Computed values

* La2O3(0001) (hexagonal, hydroxylated, 10.0 OH/nm²), F atom (bonded to Mo, and to 2 La of the surface) of intact adsorbed MoF6, coverage 0.83 × 10¹⁴ cm⁻²: HSE06 ΔSCF on r2SCAN+rVV10 geometries (remark: not checked against measurements; one of several forms of this termination; the surface is metastable, as it has a lower form; a bond of the surface opens; a little less sure, as it converged slowly) F 1s core-electron binding energy shift (ΔCEBE) relative to F bound to Mo in an isolated MoF6 molecule -5.04 eV
* gas-phase Mo(CO)2(PH3)⁺ production via e⁻ + Mo(CO)3(PH3) → Mo(CO)2(PH3)⁺ + CO + 2e⁻: CCSD(T)//ωB97X-D3(BJ) (remark: not checked against measurements; a ground state's spin is unsure) reaction threshold energy from thermochemistry at 0 K 9.05 eV
* iridium oxide (IrO2) (No. 136), bismuth impurity atoms dissolved, rich limits from the elemental reference phases or the onset of spontaneous vacancy formation, neglecting secondary compound phases: RPBE on r2SCAN geometries (remark: the same calculation in r2SCAN missed its lab check) equilibrium activation energy Q for diffusion via Ir vacancies in the Ir-rich limit, measured from its lowest-energy site 5.89 eV, O-rich equilibrium activation enthalpy of diffusion via V_Ir, with its most stable site as the zero of energy 4.07 eV
* bare TiC(100), ordered monolayer of the phosphonic acid C12H27O3P (R-PO(OH)2 → RPO3H* + ½ H2, R = dodecyl): r2SCAN+rVV10 on rev-vdW-DF2 geometries (remark: not checked against measurements; a small difference, which magnifies errors) reaction energy ΔEr per molecule inserted into the monolayer (from 3.06 to 3.57 molecules/nm², negative if downhill) -3.8 eV, reaction energy ΔEr per molecule inserted into the monolayer (from 3.57 to 4.29 molecules/nm², negative if downhill) -2.8 eV